α-cristobalite SiO2(101) surface with 4.9 single silanol groups per nm², C atom (in C2H6OSSb; bonded to 3 H and C) of the adsorbed product of the step O-Sb(OEt)2* + H2S → O-Sb(OEt)(SH)* + EtOH (earlier: Sb(OEt)3 binds at O-H and loses OEt as EtOH), at a coverage of 0.61/nm² by r2SCAN+rVV10 (remark: the product may have lower forms) -> bond length C-H 1.09 Å, bond length C-C 1.51 Å, height above the adsorbate-free surface's top heavy atom 1.5 Å